Relaxed structures from a DFT study of the reaction O-H* + AlMe2(OiPr) → O-AlMe(OiPr)* + CH4 (first ligand exchange) on hydroxylated wurtzite ZnO(10-10), with 3.0 terminal OH, 3.0 bridging OH and 3.0 H2O per nm²

They can include metastable forms and reference structures, such as a clean host or a free molecule. Learned potentials proposed many of the starting structures, and made any amorphous part.

A slab (AlC5H45O81Zn64), relaxed in r2SCAN+rVV10 with the first 88 atoms held:
196
Lattice="12.9027 0 0 0 10.3924 0 0 0 32.5" pbc="T T F"
H 1.854 4.167 6.003
H 8.318 4.17 6.008
H 1.847 9.373 6
H 8.319 9.37 6.008
H 6.069 4.037 6.57
H 12.515 4.037 6.569
H 6.075 9.238 6.571
H 12.517 9.236 6.568
O 1.286 4.003 6.761
O 5.088 4.026 6.765
O 7.744 4.007 6.762
O 11.533 4.026 6.764
O 1.282 9.206 6.76
O 5.092 9.226 6.764
O 7.747 9.205 6.763
O 11.533 9.224 6.76
H 4.942 3.122 7.176
H 11.389 3.121 7.174
H 4.946 8.321 7.171
H 11.388 8.32 7.169
H 1.544 2.453 7.562
H 7.999 2.456 7.565
H 1.546 7.647 7.561
H 8.002 7.651 7.565
O 4.84 1.925 8.349
O 11.291 1.925 8.347
Zn 1.596 5.087 8.326
Zn 8.048 5.091 8.327
O 4.841 7.121 8.347
O 11.292 7.121 8.347
Zn 1.595 10.286 8.326
Zn 8.048 10.287 8.33
Zn 4.858 0.016 8.388
Zn 11.307 0.016 8.384
O 1.598 1.899 8.387
O 8.049 1.902 8.389
Zn 4.857 5.212 8.388
Zn 11.308 5.212 8.388
O 1.599 7.095 8.386
O 8.051 7.097 8.39
Zn 3.285 2.573 9.286
Zn 6.37 2.577 9.334
Zn 9.738 2.574 9.289
Zn 12.822 2.575 9.333
O 3.223 4.545 9.29
O 9.675 4.546 9.292
Zn 3.287 7.769 9.285
Zn 6.372 7.772 9.333
Zn 9.739 7.77 9.288
Zn 12.823 7.772 9.332
O 3.223 9.742 9.289
O 9.676 9.742 9.292
O 0.008 4.541 9.365
O 6.46 4.542 9.366
O 0.007 9.737 9.365
O 6.46 9.737 9.367
O 3.217 1.942 11.145
O 9.669 1.943 11.146
O 3.217 7.139 11.144
O 9.669 7.139 11.147
O 0 1.941 11.18
O 6.451 1.942 11.181
Zn 0.002 5.164 11.217
Zn 3.221 5.161 11.169
Zn 6.453 5.164 11.218
Zn 9.673 5.161 11.171
O 0 7.138 11.18
O 6.451 7.138 11.181
Zn 0.001 10.359 11.217
Zn 3.221 10.357 11.169
Zn 6.452 10.36 11.218
Zn 9.673 10.357 11.171
Zn 1.617 2.58 12.08
Zn 4.825 2.575 12.082
Zn 8.068 2.58 12.08
Zn 11.278 2.576 12.082
O 1.624 4.546 12.136
O 4.824 4.545 12.131
O 8.075 4.546 12.136
O 11.277 4.545 12.132
Zn 1.617 7.776 12.079
Zn 4.826 7.771 12.081
Zn 8.068 7.777 12.08
Zn 11.279 7.772 12.082
O 1.623 9.742 12.136
O 4.824 9.74 12.131
O 8.075 9.743 12.136
O 11.276 9.74 12.132
O 8.049 1.958 13.94
O 11.291 1.956 13.948
O 1.619 1.963 13.961
O 4.822 1.961 13.969
Zn 1.622 5.188 13.991
Zn 4.831 5.181 13.986
Zn 8.06 5.194 13.986
Zn 11.29 5.186 13.982
O 1.608 7.159 13.953
O 4.836 7.156 13.956
O 8.048 7.161 13.951
O 11.293 7.156 13.954
Zn 1.615 10.387 13.991
Zn 4.834 10.38 13.989
Zn 8.056 10.383 13.989
Zn 11.292 10.378 13.982
Zn 0 2.587 14.883
Zn 3.217 2.563 14.942
Zn 6.45 2.589 14.892
Zn 9.663 2.585 14.861
O 3.223 4.536 14.915
O 0.004 4.562 14.913
O 6.452 4.566 14.918
O 9.672 4.557 14.901
Zn 0 7.771 14.907
Zn 3.221 7.796 14.883
Zn 6.446 7.773 14.916
Zn 9.667 7.776 14.875
O 0.006 9.748 14.919
O 6.45 9.749 14.92
O 9.673 9.748 14.895
O 3.218 9.773 14.942
O 9.656 1.948 16.7
O 6.471 1.964 16.748
O 12.888 1.957 16.746
Zn 9.744 5.196 16.748
O 3.222 7.153 16.722
O 9.659 7.16 16.724
Zn 9.742 10.378 16.739
O 3.196 1.964 16.841
Zn 3.31 5.187 16.756
Zn 6.396 5.189 16.781
Zn 12.831 5.186 16.773
O 6.452 7.161 16.792
O 12.889 7.158 16.783
Zn 3.308 10.387 16.806
Zn 6.39 10.389 16.778
Zn 12.824 10.386 16.768
Zn 11.251 2.638 17.634
Zn 4.872 2.637 17.727
O 1.618 4.526 17.672
O 4.848 4.544 17.728
O 8.073 4.504 17.69
O 11.282 4.539 17.718
Zn 1.621 7.657 17.747
Zn 4.824 7.832 17.706
Zn 11.264 7.825 17.702
O 1.598 9.683 17.692
O 4.852 9.737 17.738
O 8.073 9.711 17.693
O 11.282 9.738 17.728
Zn 1.573 2.53 17.768
Zn 8.071 2.492 17.76
Zn 8.071 7.706 17.77
H 1.66 5.082 18.504
H 8.122 5.055 18.517
H 8.145 10.276 18.51
H 1.603 10.033 18.6
H 11.191 0.52 18.843
H 4.743 5.749 18.92
H 11.187 5.738 18.918
H 4.986 0.573 18.986
O 8.462 1.427 19.315
O 11.097 1.433 19.274
O 5.138 1.493 19.325
O 1.925 6.561 19.299
O 8.384 6.612 19.323
O 11.036 6.642 19.32
O 4.586 6.652 19.323
H 10.124 1.472 19.524
O 1.069 1.771 19.497
H 10.053 6.649 19.515
H 3.601 6.657 19.509
H 0.105 1.763 19.617
H 3.324 9.614 19.882
H 7.833 1.535 20.035
H 3.467 4.069 19.973
H 4.442 1.719 20.06
H 1.391 6.739 20.078
H 7.826 6.773 20.088
H 1.795 9.073 20.582
C 2.623 9.784 20.708
H 5.73 3.556 20.842
Al 1.966 1.24 21.016
O 3.416 2.268 20.967
C 3.575 3.685 21.002
C 4.977 4.011 21.49
H 1.514 4.176 21.46
H 5.139 5.09 21.497
H 3.149 9.448 21.61
C 2.514 4.342 21.866
H 2.688 5.419 21.919
H 12.832 0.66 22.463
C 0.709 1.43 22.511
H 0.194 2.394 22.55
H 5.116 3.624 22.502
H 2.543 3.935 22.879
H 1.205 1.3 23.478

A slab (AlC5H45O81Zn64), relaxed in r2SCAN+rVV10 with the first 88 atoms held:
196
Lattice="12.9027 0 0 0 10.3924 0 0 0 32.5" pbc="T T F"
H 1.854 4.167 6.003
H 8.318 4.17 6.008
H 1.847 9.373 6
H 8.319 9.37 6.008
H 6.069 4.037 6.57
H 12.515 4.037 6.569
H 6.075 9.238 6.571
H 12.517 9.236 6.568
O 1.286 4.003 6.761
O 5.088 4.026 6.765
O 7.744 4.007 6.762
O 11.533 4.026 6.764
O 1.282 9.206 6.76
O 5.092 9.226 6.764
O 7.747 9.205 6.763
O 11.533 9.224 6.76
H 4.942 3.122 7.176
H 11.389 3.121 7.174
H 4.946 8.321 7.171
H 11.388 8.32 7.169
H 1.544 2.453 7.562
H 7.999 2.456 7.565
H 1.546 7.647 7.561
H 8.002 7.651 7.565
O 4.84 1.925 8.349
O 11.291 1.925 8.347
Zn 1.596 5.087 8.326
Zn 8.048 5.091 8.327
O 4.841 7.121 8.347
O 11.292 7.121 8.347
Zn 1.595 10.286 8.326
Zn 8.048 10.287 8.33
Zn 4.858 0.016 8.388
Zn 11.307 0.016 8.384
O 1.598 1.899 8.387
O 8.049 1.902 8.389
Zn 4.857 5.212 8.388
Zn 11.308 5.212 8.388
O 1.599 7.095 8.386
O 8.051 7.097 8.39
Zn 3.285 2.573 9.286
Zn 6.37 2.577 9.334
Zn 9.738 2.574 9.289
Zn 12.822 2.575 9.333
O 3.223 4.545 9.29
O 9.675 4.546 9.292
Zn 3.287 7.769 9.285
Zn 6.372 7.772 9.333
Zn 9.739 7.77 9.288
Zn 12.823 7.772 9.332
O 3.223 9.742 9.289
O 9.676 9.742 9.292
O 0.008 4.541 9.365
O 6.46 4.542 9.366
O 0.007 9.737 9.365
O 6.46 9.737 9.367
O 3.217 1.942 11.145
O 9.669 1.943 11.146
O 3.217 7.139 11.144
O 9.669 7.139 11.147
O 0 1.941 11.18
O 6.451 1.942 11.181
Zn 0.002 5.164 11.217
Zn 3.221 5.161 11.169
Zn 6.453 5.164 11.218
Zn 9.673 5.161 11.171
O 0 7.138 11.18
O 6.451 7.138 11.181
Zn 0.001 10.359 11.217
Zn 3.221 10.357 11.169
Zn 6.452 10.36 11.218
Zn 9.673 10.357 11.171
Zn 1.617 2.58 12.08
Zn 4.825 2.575 12.082
Zn 8.068 2.58 12.08
Zn 11.278 2.576 12.082
O 1.624 4.546 12.136
O 4.824 4.545 12.131
O 8.075 4.546 12.136
O 11.277 4.545 12.132
Zn 1.617 7.776 12.079
Zn 4.826 7.771 12.081
Zn 8.068 7.777 12.08
Zn 11.279 7.772 12.082
O 1.623 9.742 12.136
O 4.824 9.74 12.131
O 8.075 9.743 12.136
O 11.276 9.74 12.132
O 8.048 7.155 13.942
O 1.607 1.962 13.952
O 4.838 1.959 13.954
O 8.048 1.964 13.95
O 11.29 1.959 13.953
Zn 1.615 5.193 13.989
Zn 4.836 5.184 13.988
Zn 8.056 5.188 13.988
Zn 11.29 5.184 13.981
O 1.619 7.161 13.962
O 4.823 7.158 13.969
O 11.293 7.155 13.951
Zn 1.622 10.383 13.992
Zn 4.831 10.376 13.987
Zn 8.057 10.389 13.988
Zn 11.289 10.381 13.982
Zn 3.222 2.599 14.875
Zn 6.447 2.575 14.915
Zn 9.666 2.581 14.875
Zn 12.9 2.577 14.901
O 0.004 4.554 14.915
O 3.219 4.576 14.937
O 6.45 4.552 14.92
O 9.673 4.552 14.896
Zn 0.002 7.783 14.891
Zn 3.218 7.76 14.943
Zn 6.449 7.784 14.897
Zn 9.663 7.782 14.862
O 3.224 9.733 14.918
O 0.004 9.758 14.914
O 6.451 9.761 14.923
O 9.671 9.754 14.902
Zn 9.743 0.002 16.749
O 3.226 1.952 16.711
O 9.659 1.966 16.724
Zn 9.742 5.182 16.74
O 9.659 7.145 16.703
O 6.454 1.959 16.79
O 12.883 1.963 16.775
Zn 3.309 5.195 16.797
Zn 6.391 5.194 16.776
Zn 12.82 5.195 16.762
O 3.199 7.163 16.841
O 6.468 7.162 16.754
O 12.896 7.159 16.758
Zn 3.311 10.379 16.761
Zn 6.39 10.379 16.787
Zn 12.831 10.383 16.774
Zn 11.254 7.839 17.637
Zn 1.621 2.47 17.723
Zn 4.824 2.63 17.697
Zn 11.265 2.632 17.701
O 1.598 4.494 17.674
O 4.849 4.534 17.731
O 8.071 4.516 17.693
O 11.283 4.546 17.729
Zn 4.868 7.828 17.746
O 1.615 9.723 17.676
O 4.844 9.736 17.746
O 8.073 9.7 17.692
O 11.281 9.739 17.72
Zn 8.069 2.511 17.768
Zn 1.585 7.727 17.784
Zn 8.073 7.687 17.761
H 8.144 5.083 18.51
H 1.654 10.284 18.504
H 8.122 10.251 18.517
H 1.593 4.827 18.588
H 11.197 5.719 18.842
H 11.186 0.549 18.921
H 4.751 0.563 18.932
H 4.987 5.729 18.946
O 1.928 1.381 19.271
O 8.382 1.419 19.323
O 4.589 1.469 19.324
O 11.033 1.453 19.321
O 5.125 6.645 19.31
O 8.461 6.622 19.316
O 11.106 6.63 19.278
H 3.599 1.469 19.493
H 10.05 1.458 19.514
H 10.136 6.67 19.532
O 1.11 6.963 19.523
H 0.144 6.969 19.626
H 3.057 4.163 20.011
H 7.825 6.73 20.03
H 1.436 1.605 20.066
H 7.822 1.582 20.086
H 4.466 6.811 20.091
H 3.276 9.569 20.102
H 1.378 3.841 20.485
C 2.282 4.406 20.75
H 5.592 8.83 20.804
Al 1.906 6.326 21.065
O 3.481 7.148 21.13
H 1.898 9.335 21.188
C 2.975 9.506 21.152
H 3.192 0.073 21.625
H 2.632 3.969 21.693
C 3.738 8.373 21.814
C 5.233 8.646 21.822
H 5.778 7.796 22.235
H 12.608 6.356 22.395
H 5.455 9.529 22.423
C 0.709 6.766 22.556
H 0.58 7.841 22.719
H 3.394 8.261 22.851
H 1.066 6.344 23.501

A slab (AlC5H45O81Zn64), relaxed in r2SCAN+rVV10 with the first 88 atoms held:
196
Lattice="12.9027 0 0 0 10.3924 0 0 0 32.5" pbc="T T F"
H 1.854 4.167 6.003
H 8.318 4.17 6.008
H 1.847 9.373 6
H 8.319 9.37 6.008
H 6.069 4.037 6.57
H 12.515 4.037 6.569
H 6.075 9.238 6.571
H 12.517 9.236 6.568
O 1.286 4.003 6.761
O 5.088 4.026 6.765
O 7.744 4.007 6.762
O 11.533 4.026 6.764
O 1.282 9.206 6.76
O 5.092 9.226 6.764
O 7.747 9.205 6.763
O 11.533 9.224 6.76
H 4.942 3.122 7.176
H 11.389 3.121 7.174
H 4.946 8.321 7.171
H 11.388 8.32 7.169
H 1.544 2.453 7.562
H 7.999 2.456 7.565
H 1.546 7.647 7.561
H 8.002 7.651 7.565
O 4.84 1.925 8.349
O 11.291 1.925 8.347
Zn 1.596 5.087 8.326
Zn 8.048 5.091 8.327
O 4.841 7.121 8.347
O 11.292 7.121 8.347
Zn 1.595 10.286 8.326
Zn 8.048 10.287 8.33
Zn 4.858 0.016 8.388
Zn 11.307 0.016 8.384
O 1.598 1.899 8.387
O 8.049 1.902 8.389
Zn 4.857 5.212 8.388
Zn 11.308 5.212 8.388
O 1.599 7.095 8.386
O 8.051 7.097 8.39
Zn 3.285 2.573 9.286
Zn 6.37 2.577 9.334
Zn 9.738 2.574 9.289
Zn 12.822 2.575 9.333
O 3.223 4.545 9.29
O 9.675 4.546 9.292
Zn 3.287 7.769 9.285
Zn 6.372 7.772 9.333
Zn 9.739 7.77 9.288
Zn 12.823 7.772 9.332
O 3.223 9.742 9.289
O 9.676 9.742 9.292
O 0.008 4.541 9.365
O 6.46 4.542 9.366
O 0.007 9.737 9.365
O 6.46 9.737 9.367
O 3.217 1.942 11.145
O 9.669 1.943 11.146
O 3.217 7.139 11.144
O 9.669 7.139 11.147
O 0 1.941 11.18
O 6.451 1.942 11.181
Zn 0.002 5.164 11.217
Zn 3.221 5.161 11.169
Zn 6.453 5.164 11.218
Zn 9.673 5.161 11.171
O 0 7.138 11.18
O 6.451 7.138 11.181
Zn 0.001 10.359 11.217
Zn 3.221 10.357 11.169
Zn 6.452 10.36 11.218
Zn 9.673 10.357 11.171
Zn 1.617 2.58 12.08
Zn 4.825 2.575 12.082
Zn 8.068 2.58 12.08
Zn 11.278 2.576 12.082
O 1.624 4.546 12.136
O 4.824 4.545 12.131
O 8.075 4.546 12.136
O 11.277 4.545 12.132
Zn 1.617 7.776 12.079
Zn 4.826 7.771 12.081
Zn 8.068 7.777 12.08
Zn 11.279 7.772 12.082
O 1.623 9.742 12.136
O 4.824 9.74 12.131
O 8.075 9.743 12.136
O 11.276 9.74 12.132
O 8.05 1.964 13.95
O 8.045 7.155 13.943
O 11.292 7.154 13.949
O 1.607 1.962 13.952
O 4.838 1.959 13.954
O 11.294 1.959 13.954
Zn 1.615 5.191 13.99
Zn 4.834 5.184 13.988
Zn 8.055 5.188 13.988
Zn 11.292 5.183 13.981
O 1.618 7.16 13.961
O 4.823 7.158 13.969
Zn 1.622 10.383 13.992
Zn 4.832 10.377 13.987
Zn 8.059 10.389 13.987
Zn 11.291 10.381 13.983
Zn 0.001 2.574 14.909
Zn 3.221 2.599 14.877
Zn 6.448 2.577 14.911
Zn 9.668 2.58 14.874
O 0.005 4.551 14.917
O 3.218 4.577 14.939
O 6.449 4.554 14.922
O 9.672 4.552 14.894
Zn 0.002 7.783 14.887
Zn 3.217 7.761 14.941
Zn 6.446 7.783 14.901
Zn 9.662 7.782 14.86
O 3.223 9.733 14.916
O 0.005 9.758 14.916
O 6.453 9.759 14.918
O 9.672 9.754 14.901
Zn 9.745 0.003 16.748
O 3.226 1.955 16.712
O 9.662 1.966 16.724
Zn 9.741 5.181 16.738
O 9.654 7.144 16.7
O 6.457 1.962 16.784
O 12.892 1.962 16.786
Zn 3.306 5.193 16.802
Zn 6.387 5.195 16.779
Zn 12.824 5.19 16.764
O 3.195 7.161 16.838
O 6.46 7.162 16.761
O 12.892 7.154 16.752
Zn 3.314 10.382 16.759
Zn 6.394 10.382 16.78
Zn 12.833 10.382 16.777
Zn 11.25 7.837 17.629
Zn 1.628 2.456 17.745
Zn 4.829 2.634 17.691
Zn 11.267 2.63 17.705
O 1.598 4.485 17.684
O 4.847 4.539 17.74
O 8.071 4.516 17.691
O 11.282 4.544 17.727
O 1.62 9.724 17.676
O 4.849 9.739 17.731
O 8.075 9.701 17.689
O 11.282 9.737 17.719
Zn 8.072 2.511 17.766
Zn 1.582 7.727 17.774
Zn 8.069 7.688 17.758
Zn 4.858 7.834 17.751
H 8.144 5.082 18.508
H 1.661 10.269 18.512
H 8.121 10.251 18.515
H 1.583 4.818 18.598
H 11.194 5.715 18.838
H 11.185 0.547 18.927
H 4.761 0.566 18.923
H 4.974 5.744 18.963
O 1.955 1.368 19.299
O 8.38 1.42 19.322
O 4.602 1.472 19.314
O 11.029 1.452 19.323
O 8.456 6.621 19.314
O 11.1 6.628 19.271
O 5.081 6.663 19.329
H 3.613 1.466 19.492
H 10.045 1.458 19.514
H 10.13 6.668 19.525
O 1.076 6.996 19.514
H 0.108 6.999 19.594
H 7.827 6.729 20.033
H 1.486 1.629 20.096
H 7.817 1.585 20.083
H 2.863 4.1 20.116
H 4.402 6.802 20.102
H 1.136 3.886 20.477
H 4.92 9.226 20.528
H 3.214 9.685 20.67
C 2.055 4.394 20.799
Al 1.802 6.344 21.078
O 3.41 7.088 21.144
C 4.101 9.39 21.236
H 2.316 3.942 21.764
H 4.382 10.22 21.887
C 3.832 8.124 22.029
H 5.875 7.446 22.096
H 12.519 6.437 22.428
C 0.606 6.897 22.532
H 0.441 7.979 22.562
H 3.021 8.318 22.743
C 5.059 7.658 22.793
H 4.841 6.747 23.351
H 0.977 6.606 23.52
H 5.398 8.423 23.494

A slab (AlC5H45O81Zn64), relaxed in r2SCAN+rVV10 with the first 88 atoms held:
196
Lattice="12.9027 0 0 0 10.3924 0 0 0 32.5" pbc="T T F"
H 1.854 4.167 6.003
H 8.318 4.17 6.008
H 1.847 9.373 6
H 8.319 9.37 6.009
H 6.069 4.037 6.57
H 12.515 4.037 6.569
H 6.075 9.238 6.571
H 12.516 9.236 6.568
O 1.286 4.004 6.761
O 5.088 4.026 6.765
O 7.744 4.007 6.762
O 11.533 4.026 6.764
O 1.282 9.206 6.76
O 5.092 9.226 6.764
O 7.748 9.205 6.763
O 11.533 9.224 6.76
H 4.942 3.122 7.176
H 11.389 3.121 7.174
H 4.946 8.321 7.171
H 11.388 8.32 7.169
H 1.544 2.453 7.562
H 7.999 2.456 7.565
H 1.546 7.647 7.561
H 8.002 7.651 7.565
O 4.84 1.925 8.349
O 11.291 1.925 8.347
Zn 1.596 5.087 8.326
Zn 8.048 5.091 8.327
O 4.842 7.121 8.347
O 11.292 7.121 8.347
Zn 1.596 10.286 8.326
Zn 8.048 10.287 8.33
Zn 4.858 0.016 8.388
Zn 11.308 0.016 8.384
O 1.598 1.9 8.387
O 8.049 1.902 8.39
Zn 4.858 5.212 8.388
Zn 11.308 5.212 8.388
O 1.599 7.095 8.386
O 8.051 7.097 8.39
Zn 3.285 2.573 9.286
Zn 6.37 2.577 9.334
Zn 9.738 2.574 9.288
Zn 12.822 2.575 9.333
O 3.223 4.545 9.29
O 9.675 4.546 9.292
Zn 3.287 7.769 9.285
Zn 6.372 7.772 9.333
Zn 9.739 7.77 9.288
Zn 12.823 7.772 9.332
O 3.223 9.742 9.289
O 9.676 9.742 9.292
O 0.008 4.541 9.365
O 6.46 4.542 9.366
O 0.007 9.737 9.365
O 6.46 9.737 9.367
O 3.217 1.942 11.145
O 9.669 1.943 11.146
O 3.217 7.139 11.144
O 9.669 7.139 11.147
O 0 1.941 11.18
O 6.451 1.942 11.182
Zn 0.002 5.164 11.217
Zn 3.221 5.161 11.169
Zn 6.453 5.164 11.218
Zn 9.673 5.161 11.171
O 0 7.138 11.18
O 6.451 7.138 11.181
Zn 0.001 10.359 11.217
Zn 3.221 10.357 11.169
Zn 6.452 10.36 11.218
Zn 9.673 10.357 11.171
Zn 1.617 2.58 12.08
Zn 4.825 2.576 12.082
Zn 8.068 2.58 12.08
Zn 11.278 2.576 12.082
O 1.624 4.546 12.136
O 4.824 4.545 12.131
O 8.075 4.546 12.136
O 11.277 4.545 12.132
Zn 1.617 7.776 12.079
Zn 4.826 7.771 12.081
Zn 8.068 7.777 12.08
Zn 11.279 7.772 12.082
O 1.624 9.742 12.136
O 4.824 9.74 12.131
O 8.075 9.743 12.136
O 11.276 9.74 12.132
O 8.05 1.964 13.95
O 8.046 7.155 13.943
O 11.292 7.154 13.95
O 1.606 1.962 13.953
O 4.837 1.959 13.954
O 11.294 1.959 13.954
Zn 1.615 5.191 13.99
Zn 4.834 5.185 13.988
Zn 8.055 5.188 13.988
Zn 11.292 5.183 13.982
O 1.618 7.16 13.961
O 4.823 7.158 13.969
Zn 1.621 10.383 13.992
Zn 4.831 10.376 13.986
Zn 8.059 10.389 13.986
Zn 11.291 10.381 13.982
Zn 0 2.574 14.909
Zn 3.22 2.599 14.876
Zn 6.448 2.577 14.911
Zn 9.668 2.58 14.874
O 0.005 4.551 14.917
O 3.218 4.577 14.939
O 6.449 4.554 14.921
O 9.672 4.552 14.894
Zn 0.001 7.783 14.888
Zn 3.217 7.76 14.94
Zn 6.447 7.783 14.9
Zn 9.662 7.782 14.86
O 3.223 9.733 14.915
O 0.005 9.758 14.916
O 6.452 9.759 14.918
O 9.672 9.753 14.901
Zn 9.745 0.002 16.748
O 3.225 1.955 16.713
O 9.662 1.966 16.724
Zn 9.741 5.181 16.738
O 9.654 7.144 16.7
O 6.457 1.962 16.784
O 12.891 1.962 16.786
Zn 3.306 5.193 16.801
Zn 6.387 5.194 16.778
Zn 12.824 5.19 16.765
O 3.195 7.161 16.837
O 6.46 7.162 16.76
O 12.892 7.154 16.752
Zn 3.313 10.382 16.758
Zn 6.394 10.382 16.779
Zn 12.833 10.382 16.777
Zn 11.25 7.837 17.63
Zn 1.628 2.457 17.745
Zn 4.828 2.635 17.691
Zn 11.267 2.631 17.704
O 1.598 4.485 17.684
O 4.847 4.539 17.74
O 8.07 4.516 17.691
O 11.282 4.544 17.728
Zn 4.859 7.834 17.748
O 1.62 9.725 17.676
O 4.849 9.74 17.731
O 8.074 9.701 17.69
O 11.282 9.737 17.719
Zn 8.071 2.51 17.766
Zn 1.582 7.727 17.774
Zn 8.069 7.688 17.758
H 8.143 5.081 18.508
H 1.661 10.27 18.511
H 8.121 10.252 18.515
H 1.584 4.819 18.598
H 11.194 5.716 18.838
H 11.184 0.548 18.927
H 4.759 0.565 18.919
H 4.976 5.746 18.962
O 1.952 1.367 19.298
O 8.377 1.419 19.322
O 4.601 1.471 19.313
O 11.028 1.452 19.324
O 8.457 6.622 19.314
O 11.101 6.629 19.271
O 5.085 6.665 19.328
H 3.613 1.466 19.492
H 10.045 1.458 19.515
H 10.13 6.669 19.524
O 1.08 6.994 19.514
H 0.112 6.999 19.595
H 7.829 6.73 20.034
H 1.481 1.627 20.095
H 7.812 1.584 20.082
H 2.868 4.103 20.111
H 4.406 6.805 20.1
H 1.145 3.884 20.487
H 4.883 9.253 20.524
H 3.178 9.696 20.714
C 2.066 4.395 20.801
Al 1.808 6.344 21.078
O 3.415 7.092 21.142
C 4.081 9.4 21.254
H 2.337 3.945 21.763
H 4.371 10.222 21.911
H 5.898 7.475 22.049
C 3.844 8.12 22.034
H 12.523 6.444 22.422
C 0.612 6.897 22.531
H 0.455 7.98 22.568
C 5.093 7.658 22.765
H 3.046 8.292 22.767
H 4.9 6.732 23.307
H 0.978 6.597 23.519
H 5.431 8.414 23.476

A slab (AlC4H41O81Zn64), relaxed in r2SCAN+rVV10 with the first 88 atoms held:
191
Lattice="12.9027 0 0 0 10.3924 0 0 0 32.5" pbc="T T F"
H 1.854 4.167 6.003
H 8.318 4.17 6.008
H 1.847 9.373 6
H 8.319 9.37 6.008
H 6.069 4.037 6.57
H 12.515 4.037 6.569
H 6.075 9.238 6.571
H 12.517 9.236 6.568
O 1.286 4.003 6.761
O 5.088 4.026 6.765
O 7.744 4.007 6.762
O 11.533 4.026 6.764
O 1.282 9.206 6.76
O 5.092 9.226 6.764
O 7.747 9.205 6.763
O 11.533 9.224 6.76
H 4.942 3.122 7.176
H 11.389 3.121 7.174
H 4.946 8.321 7.171
H 11.388 8.32 7.169
H 1.544 2.453 7.562
H 7.999 2.456 7.565
H 1.546 7.647 7.561
H 8.002 7.651 7.565
O 4.84 1.925 8.349
O 11.291 1.925 8.347
Zn 1.596 5.087 8.326
Zn 8.048 5.091 8.327
O 4.841 7.121 8.347
O 11.292 7.121 8.347
Zn 1.595 10.286 8.326
Zn 8.048 10.287 8.33
Zn 4.858 0.016 8.388
Zn 11.307 0.016 8.384
O 1.598 1.899 8.387
O 8.049 1.902 8.389
Zn 4.857 5.212 8.388
Zn 11.308 5.212 8.388
O 1.599 7.095 8.386
O 8.051 7.097 8.39
Zn 3.285 2.573 9.286
Zn 6.37 2.577 9.334
Zn 9.738 2.574 9.289
Zn 12.822 2.575 9.333
O 3.223 4.545 9.29
O 9.675 4.546 9.292
Zn 3.287 7.769 9.285
Zn 6.372 7.772 9.333
Zn 9.739 7.77 9.288
Zn 12.823 7.772 9.332
O 3.223 9.742 9.289
O 9.676 9.742 9.292
O 0.008 4.541 9.365
O 6.46 4.542 9.366
O 0.007 9.737 9.365
O 6.46 9.737 9.367
O 3.217 1.942 11.145
O 9.669 1.943 11.146
O 3.217 7.139 11.144
O 9.669 7.139 11.147
O 0 1.941 11.18
O 6.451 1.942 11.181
Zn 0.002 5.164 11.217
Zn 3.221 5.161 11.169
Zn 6.453 5.164 11.218
Zn 9.673 5.161 11.171
O 0 7.138 11.18
O 6.451 7.138 11.181
Zn 0.001 10.359 11.217
Zn 3.221 10.357 11.169
Zn 6.452 10.36 11.218
Zn 9.673 10.357 11.171
Zn 1.617 2.58 12.08
Zn 4.825 2.575 12.082
Zn 8.068 2.58 12.08
Zn 11.278 2.576 12.082
O 1.624 4.546 12.136
O 4.824 4.545 12.131
O 8.075 4.546 12.136
O 11.277 4.545 12.132
Zn 1.617 7.776 12.079
Zn 4.826 7.771 12.081
Zn 8.068 7.777 12.08
Zn 11.279 7.772 12.082
O 1.623 9.742 12.136
O 4.824 9.74 12.131
O 8.075 9.743 12.136
O 11.276 9.74 12.132
O 1.619 1.964 13.956
O 4.83 1.963 13.957
O 8.069 1.964 13.952
O 11.28 1.963 13.954
Zn 1.621 5.188 13.995
Zn 4.831 5.178 13.99
Zn 8.074 5.19 13.99
Zn 11.296 5.177 13.992
O 11.28 7.149 13.955
O 1.604 7.157 13.953
O 4.836 7.15 13.954
O 8.053 7.158 13.951
Zn 1.606 10.385 13.989
Zn 4.832 10.383 13.978
Zn 8.059 10.389 13.986
Zn 11.273 10.383 13.979
Zn -0.001 2.61 14.865
Zn 3.224 2.581 14.914
Zn 6.454 2.597 14.878
Zn 9.671 2.571 14.915
O 9.679 4.544 14.916
O 3.222 4.553 14.935
O 6.458 4.571 14.917
Zn 3.222 7.778 14.879
Zn 6.446 7.765 14.91
Zn 9.663 7.789 14.88
Zn 12.893 7.753 14.903
O 6.449 9.741 14.898
O 12.89 9.728 14.883
O 3.22 9.753 14.906
O 9.664 9.764 14.923
O 0.013 4.584 14.952
Zn 12.776 0.014 16.712
O 6.467 1.961 16.722
O 12.881 1.974 16.706
O 3.201 7.141 16.733
O 9.653 7.155 16.725
Zn 6.373 10.388 16.74
Zn 3.305 0.004 16.754
O 3.244 1.969 16.79
O 9.67 1.963 16.79
Zn 3.299 5.17 16.798
Zn 6.392 5.193 16.78
Zn 9.765 5.192 16.757
Zn 12.878 5.163 16.843
O 12.895 7.141 16.795
O 6.436 7.165 16.788
Zn 9.718 10.385 16.782
Zn 1.616 7.784 17.644
O 1.584 9.775 17.583
Zn 1.591 2.453 17.728
Zn 4.868 2.634 17.713
Zn 11.289 2.64 17.708
O 4.86 4.54 17.74
O 8.081 4.519 17.695
Zn 4.812 7.833 17.725
Zn 11.257 7.827 17.685
O 4.835 9.74 17.717
O 8.04 9.708 17.695
O 11.272 9.732 17.72
Zn 8.052 2.514 17.763
O 1.645 4.466 17.754
O 11.292 4.549 17.755
Zn 8.057 7.699 17.764
H 1.521 10.29 18.437
H 8.126 5.075 18.518
H 7.999 10.265 18.517
H 1.835 4.697 18.714
H 4.958 0.512 18.877
H 11.336 0.537 18.897
H 11.195 5.748 18.92
H 4.734 5.806 18.906
O 1.212 1.344 19.271
O 5.109 1.41 19.307
O 7.756 1.425 19.326
O 11.492 1.436 19.314
O 8.389 6.63 19.333
O 4.555 6.696 19.317
O 11.056 6.657 19.326
H 6.091 1.424 19.503
H 12.482 1.427 19.484
H 10.076 6.672 19.531
O 1.795 7.434 19.561
H 3.133 2.968 19.969
H 0.959 7.473 20.035
H 1.744 1.483 20.059
H 8.333 1.584 20.077
H 7.799 6.785 20.076
O 2.565 4.912 20.207
Al 3.139 6.564 20.408
H 5.178 4.222 20.493
C 3.089 3.719 20.773
C 4.509 3.891 21.291
H 1.133 3.139 21.484
H 4.887 2.941 21.67
C 2.152 3.227 21.865
H 4.537 4.621 22.104
H 3.525 8.412 22.132
C 3.43 7.322 22.183
H 2.473 2.258 22.256
H 2.143 3.941 22.692
H 4.341 6.953 22.663
H 2.604 7.109 22.868
